trigonal ordered Sc$_{0.25}$Al$_{0.75}$N (P3m1, No. 156)
functional: DFT-PBEsol
density ρ: 3.325 g/cm3
mean NN distance: 1.916 Å
a-axis length: 3.199 Å
cell parameter along the c axis: 20.50 Å
mean bond length between the Sc site and its 4 nearest neighbours: 2.036 Å

cubic TaSi$_{3}$Ge$_{4}$ (P$\bar{4}$3m, No. 215)
functional: GFN1-xTB (tight binding)
remark: without LO-TO splitting
maximum zone-center phonon frequency (no LO-TO splitting): 332 cm-1

trigonal lithium tin nitride Li$_{2}$SnN$_{2}$ (P$\bar{3}$m1, No. 164), +1.5% uniaxial strain along [0001], other dimensions held
functional: DFT-PBEsol
low-frequency dielectric constant: 17.4

monoclinic ordered Mg$_{0.4}$Zn$_{0.6}$O (Cm, No. 8), -1.5% biaxial strain in the (001) plane
functional: SCAN
computed minimum direct band gap: 2.018 eV
experiment: Mg0.4Zn0.6O (alloy, wurtzite, P63mc): optical gap 4.35 eV (film, 298 K, direct-gap plot, excitonic edge, barrier layer, optical transmittance)

trigonal ordered Ga$_{0.75}$Al$_{0.25}$N (P3m1, No. 156)
functional: GLLB-SC
electron effective mass m*: 0.22 m_e

AcN (P63mc)
functional: DFT-r2SCAN
V/N: 25.0 Å³/atom

orthorhombic ordered Ge$_{0.5}$Sn$_{0.5}$O$_{2}$ (Cmmm, No. 65)
functional: SevenNet-l3i5 (machine-learned potential)
min. optical phonon freq. at Γ (imag. as negative): 122.5 cm-1

NbPt3S6Se2 (P2/m), at 8 GPa
functional: PBE+D3(BJ)
remark: doubtful
density of states within about 0.4 eV of the Fermi energy: 0.365 states/eV per atom